Computed values

r²SCAN+rVV10 gives LiHgPO4 (space group P-42_1m) a high-frequency edge of the phonon DOS of 1109 1/cm, a frequency of the uppermost LO branch as q → 0 of 1109 1/cm, a phonon band centre of 444 1/cm, a Debye temperature from the mean lattice vibrational frequency of 851 K, a largest phonon band gap of 326 1/cm and a zero-point vibrational energy of 82.5 meV atom⁻¹.